rhombohedral Co4Pt2Cu (R-3m), (11-20) facet, 6.5 Å film | optB88-vdW | work function 4.6 eV
orthorhombic Zr2CoPd3Ge3 (Amm2) | DFT (PBEsol) | density of states within about 0.4 eV of the Fermi level 0.628 states/eV per atom
orthorhombic NbW2Mo3 (Cmmm), (010) facet, 14.2 Å film | DFT (r2SCAN) | mean distance to the nearest neighbour 2.688 Å | distance between the film's outermost nuclei 12.41 Å | shortest distance between two atoms 2.624 Å
Hf2Ni2GaBi (I-42d), (010) surface, 8.5 Å film | DFT (r2SCAN) | surface energy 1.8 J/m²
Ba2InGaO5 (Ima2) | optB88-vdW | calculated widest gap near the Fermi level 1.625 eV | calculated gap between filled and empty levels 1.625 eV
Nb2PdSi2 (P4/mbm), (101) surface, 12.7 Å film | DFT (PBEsol) | work function 4.0 eV
Ni9Zn2Sb (P4/mmm), neutral Zn vacancy, 48-atom cell | DFT (PBEsol) | density of states within about 0.4 eV of the Fermi level 1.119 states/eV per atom | spin polarisation near the Fermi level -31.33 % | net spin moment of the cell 10.7 μB | largest spin moment on one atom 0.544 μB
cubic TaMoNiAl (F-43m), (110) facet, 4.3 Å film | DFT (r2SCAN) | surface energy 2.1 J/m²
α-Pt2Si, Hf(Pt), 1 in 16 | DFT (r2SCAN) (remark: doubtful) | substitution energy 1.0 eV
rhombohedral graphite (C) (R-3m), Cl substituting for C, 1 in 50 | hybrid DFT (HSE06) | calculated widest gap near the Fermi level 0.331 eV | calculated gap between filled and empty levels 0.000 eV | largest spin moment on one atom 0.056 μB [experiment: undoped C (diamond): band gap 5.47 eV (near room temperature)]
MgSc2ZrO (P2/m), Se substituting for O, 1 in 6 | DFT (r2SCAN) | lattice constant a 4.515 Å | lattice constant b 4.541 Å | lattice constant c 4.654 Å | mean distance from the doped site to its 6 nearest neighbours 2.513 Å | change in volume per atom 6.327 %
Ta2Ni3Zn (P63/mmc), (10-10) surface, 12.6 Å film | HSEsol | calculated band gap 0.0 eV
tetragonal NaCuAgPS4 (I-4) | BEEF-vdW | volume 21 Å³ per atom
rhombohedral ZnGeN2 (R3m), neutral V(N) (next to 3 Ge and 1 Zn), 28-atom cell | DFT (r2SCAN) | mean outward shift of the defect site's first shell of neighbours -0.027 Å | largest shift of a host atom 0.065 Å
tetragonal Pd5Ag2Te (I4mm), neutral V(Ag), 32-atom cell, from the pure elements | DFT (r2SCAN) | formation energy 0.9 eV
trigonal HfNbCSn (P-3m1), neutral V(C) (next to 6 Hf), 32-atom cell | mBEEF | density of states within about 0.4 eV of the Fermi level 0.445 states/eV per atom
rhombohedral MgYLuNi9 (R3m) | DFT (PBEsol) (remark: doubtful) | net magnetic moment 0.1 μB per atom
Y3Ni2CuAl3 (P-62m), (10-10) surface, 12.1 Å film | DFT (PBEsol) | surface energy 1.7 J/m²
tetragonal TiTaWRu (P4mm), (110) facet, 17.7 Å film | DFT (r2SCAN) | mean distance to the nearest neighbour 2.685 Å | distance between the film's outermost nuclei 15.56 Å | shortest distance between two atoms 2.592 Å
orthorhombic NdRu2CP (Cmcm) | DFT (PBEsol) | density 8.819 g/cm³ | mean distance to the nearest neighbour 2.135 Å | lattice constant a 3.832 Å | lattice constant b 10.89 Å | lattice constant c 7.029 Å | mean distance from Nd to its 4 nearest neighbours 2.648 Å
orthorhombic Ca3Ga2Ge2 (Immm) | HSEsol | density of states within about 0.4 eV of the Fermi level 0.219 states/eV per atom
BaLaPd2Sb2 (P-3m1) | hybrid DFT (HSE06) (remark: doubtful) | density of states within about 0.4 eV of the Fermi level 0.285 states/eV per atom
orthorhombic TaCoSi (Pnma) | vdW-DF | density of states within about 0.4 eV of the Fermi level 0.459 states/eV per atom
tetragonal NiCu4Al5 (P4/mmm), (101) facet, 8.7 Å film | DFT (PBEsol) | surface energy 1.6 J/m²